DFT results

Within rev-vdW-DF2 on r2SCAN+rVV10 geometries, the reaction Si-C + CH3OH → Si-OCH3 + H-C of one molecule with one Si-C bond in SiBCN glass (H atomic fraction 8%, model stoichiometry Si28B24N54C8H10) (mean value for 3 representative bonds) (remark: barely checked against measurements; the glass is a bond-switching model; this glass's gap and easiest reactions may be those of defects; probably about 0.2 eV too low, to judge by coupled cluster on molecules; many such bonds gave no path; at some sites the attacked bond doesn't fully break; at some sites it includes the molecule's move from another atom, where it may react more easily) is found to have an activation energy relative to the molecule's lowest-energy state next to the bond of 4.07 eV. Within ωB97M-V/C-PCM//B3LYP-D4, the aqueous cleavage of the Ge-N bond of GeF3-NH2 (a cluster model of the oxidised surface of a nitride of Ge) by HF2⁻ (3 further explicit waters, etchant at 1 mol/L, an alternative to the lowest path found, associative path) (remark: this method missed its lab check; rough, as a constrained structure stands in for a saddle) is found to have a Gibbs free energy of activation ΔG‡ at 25 °C for the greatest climb from the reactants or any previously reached minimum of 85.3 kJ/mol.